Calculated properties

## I-42d AgAlSe2(101) on Pbam PbZrO3(001)
r2SCAN+rVV10 results
ideal work of separation (W_sep): 1.37 J m-2
shortest film–substrate distance: 1.76 Å
interfacial dipole: 2.03 eV

## monoclinic BiVO4(010) with an orthorhombic LaBO3(101) overlayer
r2SCAN+rVV10 results
ideal work of separation (W_sep): 1.01 J m-2
shortest film–substrate distance: 2.28 Å
interfacial dipole: -1.31 eV

## Pnma LaRhO3(100) on F-43m SiC(110)
r2SCAN+rVV10 results
ideal work of separation (W_sep): 4.32 J m-2
shortest film–substrate distance: 1.64 Å
interfacial dipole: -1.11 eV

## cubic CaTe(100) with a tetragonal CaWO4(001) overlayer
r2SCAN+rVV10 results
ideal work of separation (W_sep): 0.450 J m-2
shortest film–substrate distance: 2.38 Å
interfacial dipole: -0.202 eV

## Pbam Bi2Al4O9(001) on Fd-3m Ge(100), fit 3
r2SCAN+rVV10 results
ideal work of separation (W_sep): 0.805 J m-2
shortest film–substrate distance: 1.88 Å
interfacial dipole: -1.09 eV

## cubic GaAs(110) with a rhombohedral RbSmSe2(10-11) overlayer
r2SCAN+rVV10 results
ideal work of separation (W_sep): 0.192 J m-2
shortest film–substrate distance: 3.34 Å
interfacial dipole: -0.730 eV

## cubic TaN(100) with a tetragonal Ta2Si(101) overlayer, lattice match 2
r2SCAN+rVV10 results
ideal work of separation (W_sep): 3.47 J m-2
shortest film–substrate distance: 2.10 Å
junction contact potential: 1.15 eV

## hexagonal Ta2GaC(0001) with a hexagonal NbN(10-11) overlayer
r2SCAN+rVV10 results
ideal work of separation (W_sep): 4.55 J m-2
shortest film–substrate distance: 2.38 Å
junction contact potential: -1.22 eV

## trigonal Ti2O(0001) with a hexagonal Tl(0001) overlayer
r2SCAN+rVV10 results
ideal work of separation (W_sep): 2.28 J m-2
shortest film–substrate distance: 2.84 Å
junction contact potential: -0.964 eV

## cubic YNiSb(110) with an orthorhombic Pt2Ge3(100) overlayer
r2SCAN+rVV10 results
remark: this method failed a lab check: work of separation
ideal work of separation (W_sep): 2.54 J m-2

## P63/mmc ScTe(10-11) on F-43m BAs(110)
r2SCAN+rVV10 results
remark: this method failed a lab check: work of separation
ideal work of separation (W_sep): 1.53 J m-2

## Im-3m Na(110) on Pm-3m SmRh(110)
r2SCAN+rVV10 results
ideal work of separation (W_sep): 1.03 J m-2
shortest film–substrate distance: 2.84 Å
junction contact potential: -0.530 eV

## F-43m GaAs(110) on C2/m Al2O3(100), fit 2
r2SCAN+rVV10 results
ideal work of separation (W_sep): 0.294 J m-2
shortest film–substrate distance: 3.11 Å
interfacial dipole: -0.352 eV

## tetragonal SeO2(100) with a cubic Au(110) overlayer
r2SCAN+rVV10 results
remark: this method failed a lab check: work of separation
ideal work of separation (W_sep): 0.517 J m-2

## hexagonal MoTe2(0001) with a cubic SrO(100) overlayer
r2SCAN+rVV10 results
ideal work of separation (W_sep): 0.379 J m-2
shortest film–substrate distance: 3.48 Å
interfacial dipole: -0.544 eV

## cubic Ti3AlN(111) with a hexagonal Ti2AlC(0001) overlayer
r2SCAN+rVV10 results
ideal work of separation (W_sep): 5.22 J m-2
shortest film–substrate distance: 2.09 Å
junction contact potential: -0.268 eV